First-principles data

glassy InGaZnO4, O atom (bonded to 3 In and 1 Ga at 1.91 to 2.34 Å), defect-free, quenched sample 8 by r2SCAN with semicore states (remark: such values missed their lab check; a learned potential made the glass) → C_Q(¹⁷O) 3.43 MHz
amorphous Ga-Zn oxide (Ga:Zn = 1:2), O atom (bonded to 1 Ga and 2 Zn; to 2 Ga and 2 Zn without the defect; 2.83 Å from the defect) at interstitial H (charge -1; as a hydroxyl; nearest metals Zn at 2.3 Å, Zn at 2.4 Å, Ga at 2.6 Å, Ga at 2.6 Å and Ga at 2.9 Å) by HSE06 on r2SCAN geometries (remark: such values missed their lab check; a learned potential made the glass; metals trap two of the electrons, and in HSE06 such forms are almost never as stable as charge +1) → C_Q(¹⁷O) -3.85 MHz
amorphous In-Ga-Zn oxide (In:Ga:Zn = 4:2:3), O atom (bonded to 1 In, 1 Ga and 2 Zn; 2.63 Å from the defect) at interstitial H (charge +1; as a hydroxyl; nearest metals Ga at 2.5 Å, In at 2.5 Å, In at 2.6 Å, Ga at 2.7 Å and In at 2.8 Å) by LAK on r2SCAN geometries (remark: such values missed their lab check; a learned potential made the glass) → C_Q(¹⁷O) 1.47 MHz